According to r2SCAN+rVV10, Y substituting for Ca (next to 10 Ag and 8 Zn) in Ca2Ag5Zn5 (space group Pmmm) (1 out of 4) has a substitution energy of -0.14 eV.

At the DFT-PBEsol level, Fe substituting for V (site 3 of 3) in Ta4V3Rh (space group P4/mmm) (1 in 12) shows a substitution energy of -0.37 eV.

At the DFT (LDA) level, Sb substituting for Si (site 3 of 3) in Fe4TiSi3 (space group P4/mmm) (1 out of 12) (remark: doubtful: it includes the strain energy of another functional's geometry) shows a substitution energy of 3.40 eV.

According to DFT (r2SCAN), Ag substituting for Rh in BaRh2In9 (space group P6/mmm) (1 in 4) has a substitution energy of 2.24 eV.

At the r2SCAN+SOC level, Sb substituting for Pb (site 5 of 5) in Pb5Sn2Se2Te5 (space group Cm) (1 out of 15) (remark: doubtful: it includes the strain energy of another functional's geometry) shows a substitution energy of 1.23 eV.

According to rev-vdW-DF2, Ge substituting for Al in La5Pd2Al (space group Fmmm) (1 in 4) (remark: doubtful: it includes the strain energy of another functional's geometry) has a substitution energy of -1.02 eV.

According to mBEEF, Ge substituting for Ga (9-fold site) in Mg2Ga (space group P31c) (1 out of 18) (remark: doubtful: it includes the strain energy of another functional's geometry) has a substitution energy of 0.08 eV.

At the DFT (LDA) level, Cl substituting for Se (next to 2 Cd and 2 Hg) in Cd2HgSe2Te (space group Cm) (1 in 12) (remark: doubtful: it includes the strain energy of another functional's geometry) shows a substitution energy of -0.08 eV.

According to DFT-PBEsol, Pd substituting for Ir in Sr2Ca6Ir (space group Fm-3m) (1 out of 4) has a substitution energy of -0.40 eV.

At the WC level, N substituting for O in Li2O (space group P4_2/mnm) (1 out of 8) (remark: doubtful: it includes the strain energy of another functional's geometry) shows a substitution energy of 5.30 eV.

According to DFT (r2SCAN), Te substituting for Sb in ordered AlAs0.2Sb0.8 (space group I-4) (1 out of 16) (remark: doubtful) has a substitution energy of 0.64 eV.

At the DFT (r2SCAN) level, Sn substituting for Sb in Ag3SbTe4 (space group Pmn2_1) (1 out of 4) shows a substitution energy of -0.65 eV.